{"compound": "ZrSc5Fe4Cu2", "space_group": "I4/mmm", "method": "SevenNet-0 (machine-learned potential)", "highest zone-centre vibration of the computed cell [cm⁻¹]": 232.8, "energy of mixing from Sc3Fe2Cu and Zr3Fe2Cu in the P4/mmm structure [meV/atom]": -42.57}
{"compound": "Ag₃Pd₅Sn₄Zr₄", "space_group": "P4̄3m", "method": "MACE-MPA-0 (machine-learned potential)", "highest zone-centre vibration of the computed cell [cm⁻¹]": 191.2}
{"compound": "Ba4Mg4As3PO2", "space_group": "Amm2", "method": "SevenNet-l3i5 (machine-learned potential)", "highest zone-centre vibration of the computed cell [cm⁻¹]": 284.9, "energy of mixing from Ba2Mg2As2O and Ba2Mg2P2O in the I4/mmm structure [meV/atom]": -3.004}
{"compound": "AuBr₅CuIRb₂", "space_group": "Fmm2", "method": "PET-OMat-S (machine-learned potential)", "highest zone-centre vibration of the computed cell [cm⁻¹]": 293.1}
{"compound": "Al₃ScSe₄Te₂", "space_group": "C2", "method": "MACE-MPA-0 (machine-learned potential)", "highest zone-centre vibration of the computed cell [cm⁻¹]": 316.3}
{"compound": "Tl2MnBrCl5", "space_group": "I4mm", "method": "PET-OMat-S (machine-learned potential)", "highest zone-centre vibration of the computed cell [cm⁻¹]": 329.4, "energy of mixing from Tl2MnBr6 and Tl2MnCl6 in the Fm-3m structure [meV/atom]": 0.500}
{"compound": "Mg7PbS4Se2Te2", "space_group": "I4mm", "method": "PET-OMat-S (machine-learned potential)", "highest zone-centre vibration of the computed cell [cm⁻¹]": 306.3, "energy of mixing from Pb4S2SeTe and Mg4S2SeTe in the P4mm structure [meV/atom]": 47.50}
{"compound": "C₃HfNV₂Zr", "space_group": "P2/m", "method": "DFT-PBEsol", "highest zone-centre vibration of the computed cell [cm⁻¹]": 696.1}
{"compound": "Sr2TiSnO6", "space_group": "Fm-3m", "method": "AM05+U", "highest zone-centre vibration of the computed cell [cm⁻¹]": 819.1}
{"compound": "ClI₂Li₂Tl", "space_group": "I4̄2m", "method": "DFT-PBEsol", "highest zone-centre vibration of the computed cell [cm⁻¹]": 403.3}
{"compound": "ordered Hf₃Te₀.₅S₀.₅", "space_group": "I222", "method": "SevenNet-l3i5 (machine-learned potential)", "highest zone-centre vibration of the computed cell [cm⁻¹]": 216.7}
{"compound": "Ga12Sn3Sb6Te2S", "space_group": "Fmm2", "method": "DFT-PBEsol", "highest zone-centre vibration of the computed cell [cm⁻¹]": 238.4, "energy of mixing from Ga4SnSb2Te and Ga4SnSb2S in the Fmm2 structure [meV/atom]": 2.833, "Poisson's ratio (Hill average)": 0.267, "longitudinal speed of sound in a polycrystal [km/s]": 3.867, "transverse speed of sound in a polycrystal [km/s]": 2.182, "elastic Debye temperature [K]": 237.1}